First-principles data

Within HSE06 hybrid DFT, a Hf-on-Al substitution paired with a vacant Al site in aluminium nitride (charge 0, spin 1, about Cs symmetry, nucleus: N with 4 Al at 1.89 to 1.90 Å, 2.9 Å from the atom with the most spin, mean of 2 alike) is found to have an isotropic ¹⁴N hfcc of 2.02 MHz, a nitrogen-14 anisotropic hyperfine parameter (A∥ − a)/2 of 1.11 MHz, a ¹⁴N nuclear quadrupole coupling constant of 0.03 MHz, a Voronoi spin population of the atom of 0.037 electrons, an atomic s spin population ρ_s (PAW sphere) of 0.002 electrons and an atomic p spin population ρ_p (PAW sphere) of 0.028 electrons.